| Formula | Case | Functional | Remark | Result |
|---|---|---|---|---|
| Al(CH2CHCH2)(C2H5)2 adsorbed on Al-terminated NiAl(100) | - | RPBE//rev-vdW-DF2 | the same calculation in rev-vdW-DF2 missed its lab check; some starts fell apart, so it may be short-lived | binding energy to the surface (negative if bound) -1.22 eV; formation energy, ΔE_form, using solid Al, CH4 gas and H2 gas as references 5.73 eV |
| elementary step SiH3CH3(ads) → SiH2CH3(ads) + H(ads) on NiSi(111) terminated by both Ni and Si, at a 1-dimethylamino-2-propoxide precoverage of 1.9 nm⁻² | 1.54 nm² cell, dmap: 1-dimethylamino-2-propoxide | r2SCAN+rVV10//rev-vdW-DF2 | not checked against measurements; an adsorbed state may be short-lived; the layer rearranges into a lower form than its reference; the layer has a lower arrangement that the search missed | ΔE_rxn (species adsorbed separately) -1.46 eV |
| amorphous In-Ga-Zn-O (In:Ga:Zn = 2:1:1) | Zn atom (bonded to 4 O; 3.10 Å from the defect) at interstitial H (charge +1; as a hydroxyl; nearest metals Ga at 2.4 Å, Ga at 2.6 Å, Ga at 2.8 Å, In at 3.1 Å and Zn at 3.1 Å) | r²SCAN | not checked against measurements; a learned potential made the glass; without the cell's charged background, about 0.2 eV higher per unit of positive charge; with the core hole its sign may differ | Zn 1s binding energy shift without final-state effects, relative to the Zn average in the defect-free film 0.06 eV; initial-state chemical shift of the Zn 1s XPS binding energy from the same atom's defect-free value -0.02 eV |
| gaseous Y(NH2)(NEtMe)2 | name: amidobis(ethylmethylamido)yttrium | ωB97M-V without VV10//ωB97X-D3(BJ) | not checked against measurements | isotropic static electronic polarizability 21.9 Å3 |
| interstitial O near the interface of orthorhombic Hf0.5Zr0.5O2(100) on amorphous SiO2 | 1.2 Å into the amorphous SiO2 from interface 1, bonded to 1 O + 1 Si at charge +2, bonded to 1 Hf + 1 Si at charge -2 | r²SCAN | one site in one model; not converged with the cell's size; the same calculation in HSE06 missed its lab check | U_eff (q = -1) -0.46 eV |
| gas-phase reaction Ru(cod)(CO)2 + CH4 → RuH(CH3)(cod)(CO)2 | cod: 1,5-cyclooctadiene | ωB97X-D3(BJ) | - | Hirshfeld atomic charge on ruthenium in reactant 1 0.24 e; length of the reacting C–H bond in the second reactant 1.10 Å; Mayer bond order (MBO) of the reactive C–H bond in the second reactant 1.00; Hirshfeld charge at the C center of the second reactant -0.17 e |
| antipolar Pbca phase of HfO2 with Ga and P substituted on 9.38% and 9.38% of the cation sites, respectively | relaxed lattice parameters and positions (zero stress), one Hf26Ga3P3O64 SQS, no configurational averaging | LDA | not checked against measurements | energy relative to the monoclinic phase 153.6 meV per formula unit |
| orthorhombic Hf0.5Zr0.5O2 between W(001) electrodes with 6.0 more O per nm² | C on O's site (in the electrode's outer plane that the polarization points towards; nearest its centre are C at 0.0 Å, W at 1.9 Å and W at 1.9 Å) in a stack | PBEsol on r2SCAN geometries | atoms' shifts narrowly missed their lab check; one small model of the interface; the stack has a lower, rebuilt form; atoms move off their sites | initial-state O 1s XPS shift produced by the defect at a single atomic site 3.4 Å from its center 0.61 eV; initial-state Zr 3d XPS shift produced by the defect at a single atomic site 3.4 Å from its center 0.41 eV; initial-state contribution to the defect-induced W 4f binding-energy shift ΔEB of an individual atom 3.5 Å from the defect center (algebraically lower of 2 distinct shifts at that distance) -0.04 eV; average initial-state W 4f BE shift due to the defect for the 2 atoms in the higher-valued of 2 groups 3.5 Å from its center 0.07 eV; initial-state contribution to the defect-induced W 4f binding-energy shift ΔEB of an individual atom 3.6 Å from the defect center (algebraically lower of 2 distinct shifts at that distance) 0.03 eV; initial-state contribution to the defect-induced W 4f binding-energy shift ΔEB of an individual atom 3.6 Å from the defect center (algebraically higher of 2 distinct shifts at that distance) 0.13 eV |